Computed values

r2SCAN+rVV10 gives Ga₂ZrI₆ [#148] (for T = 300 K) a phonon frequency below which 50% of the heat is carried of 21 1/cm and a phonon frequency below which 90% of the heat is carried of 62 1/cm. r2SCAN meta-GGA predicts that Ba₂Y(CO₃)₂F₃ [#60] (for T = 600 K) has a phonon frequency below which 50% of the heat is carried of 41 1/cm and a phonon frequency below which 90% of the heat is carried of 112 1/cm. r2SCAN meta-GGA gives La₂YInO₆ [#14] (for T = 300 K) a phonon frequency below which 50% of the heat is carried of 48 1/cm and a phonon frequency below which 90% of the heat is carried of 194 1/cm. r2SCAN meta-GGA predicts that pyrite-type palladium pernitride (for T = 300 K) has a phonon frequency below which 50% of the heat is carried of 90 1/cm and a phonon frequency below which 90% of the heat is carried of 132 1/cm. r2SCAN meta-GGA predicts that PdPtTeO6 [P-31c] (at 600 K) has a phonon frequency below which 50% of the heat is carried of 68 1/cm and a phonon frequency below which 90% of the heat is carried of 155 1/cm. r2SCAN meta-GGA gives baddeleyite-type tantalum oxynitride (for T = 300 K) a phonon frequency below which 50% of the heat is carried of 88 1/cm and a phonon frequency below which 90% of the heat is carried of 230 1/cm. r2SCAN meta-GGA predicts that ordered Mg₀.₅Hg₀.₅O [#166] (for T = 300 K) has a phonon frequency below which 50% of the heat is carried of 87 1/cm and a phonon frequency below which 90% of the heat is carried of 243 1/cm. r2SCAN+rVV10 predicts that ordered SrSe₀.₅S₀.₅ [#166] (for T = 300 K) has a phonon frequency below which 50% of the heat is carried of 68 1/cm and a phonon frequency below which 90% of the heat is carried of 122 1/cm. r2SCAN+U gives UVO₅ [#57] (for T = 600 K) a phonon frequency below which 50% of the heat is carried of 75 1/cm and a phonon frequency below which 90% of the heat is carried of 323 1/cm. r2SCAN+rVV10 predicts that SnGeTe₃ [#162] (for T = 300 K) has a phonon frequency below which 50% of the heat is carried of 30 1/cm and a phonon frequency below which 90% of the heat is carried of 63 1/cm. r2SCAN meta-GGA predicts that ZrPdSn [#216] (for T = 300 K) has a phonon frequency below which 50% of the heat is carried of 73 1/cm and a phonon frequency below which 90% of the heat is carried of 151 1/cm. r2SCAN meta-GGA predicts that CaPtIrO₆ [#163] (for T = 600 K) has a phonon frequency below which 50% of the heat is carried of 88 1/cm and a phonon frequency below which 90% of the heat is carried of 155 1/cm.